DFT results

Within r2SCAN+rVV10, RP-structured Ca₂HfO₄ ((001)-oriented film, -2% in-plane biaxial strain, Pbca phase) (remark: not checked against measurements) is found to have an O contribution to the valence band maximum of 0.93, a Ca contribution to the valence band maximum of 0.05, a fractional contribution of hafnium to the conduction band edge of 0.65, a fractional contribution of calcium to the conduction band edge of 0.28 and a fractional contribution of oxygen to the conduction band edge of 0.07.
A Bi atom occupying a Mg lattice site in magnesia (defects of charge +1 at 1 × 10²⁰ cm⁻³, no scattering by free electrons or holes) was studied in PBEsol (partly with r2SCAN force constants) + T-matrix and Boltzmann transport (remark: the same calculation in r2SCAN missed its lab check on dopants that give free carriers; the defect's scattering is probably a little low), where its phonon thermal conductivity at 200 K equals 42.4 W m-1 K-1, its phonon thermal conductivity at 400 K equals 26.3 W m-1 K-1 and its phonon thermal conductivity at 600 K equals 18.3 W m-1 K-1.
polar o-phase (Pca21) Hf₀.₅Zr₀.₅O₂ containing uncompensated O vacancies at a site concentration of 4.69% (0 GPa, Hf₁₆Zr₁₆O₆₁ quasirandom supercell, single configuration, single domain, 1-axis on the long axis, 3-axis on the polarization vector as defined from cubic fluorite) was studied in PBEsol (remark: not checked against measurements), where its C11 equals 368 GPa, its C22 equals 362 GPa, its C33 equals 319 GPa, its C23 equals 117 GPa, its C13 equals 113 GPa and its C12 equals 152 GPa.
Within ωB97X-D3(BJ), gaseous SiF(OH)2⁻ (singlet, anion of: fluorodihydroxosilicon) is found to have a R_Si–F of 1.714 Å, a minimum Si–O distance between central atom and ligand of 1.722 Å, a longest Si–O distance from the central atom to a ligand of 1.745 Å, a minimum F-Si-O angle of 94 degrees, a largest ∠F–Si–O of 99 degrees and an O–Si–O angle of 99 degrees.
Within r2SCAN on HSE06 geometries, a Mn atom occupying a Zn lattice site in zinc(II) oxide (charge +2, spin 3/2, about Cs symmetry, nucleus: Zn with 4 O at 1.94 to 2.13 Å, 3.28 Å from the atom with the most spin, mean of 3 alike) (remark: the isotropic part lacks core polarization) is found to have an isotropic hyperfine coupling constant of ⁶⁷Zn of 2.66 MHz and a Zn-67 anisotropic HFCC A_dip (A∥ = A_iso + 2A_dip) of 0.22 MHz.
the gas-phase dissociative ionization e⁻ + SnH3(NMe2) → SnH3⁺ + NMe2 + 2 e⁻ was studied in r2SCAN-D4//ωB97X-D3(BJ) (remark: not checked against measurements), where its thermochemical threshold at 0 K equals 10.00 eV.
Within transition-state theory on r2SCAN+rVV10, SnCl4 adsorbed on amorphous HfO2 with 6.7 OH per nm² (1.19 nm² cell) (remark: not checked against measurements; one patch of a glass that a learned potential made) is found to have a molecular desorption activation energy from the local Arrhenius slope at 250 °C of 2.11 eV, a log10 of the frequency factor for molecular desorption in s⁻¹ at 250 °C of 17.9, a log10[k_des,mol (s⁻¹)] at 150 °C of -7.3, a log10[k_des,mol (s⁻¹)] at 250 °C of -2.5, a log10[k_des,mol (s⁻¹)] at 350 °C of 0.8 and a log10[k_des,mol (s⁻¹)] at 450 °C of 3.1.
the gas-phase dissociative ionization e⁻ + HfPh(OMe)3 → Hf(OMe)3⁺ + Ph + 2 e⁻ was studied in ωB97M-V//ωB97X-D3(BJ) (remark: not checked against measurements), where its thermochemical threshold at 0 K equals 9.84 eV.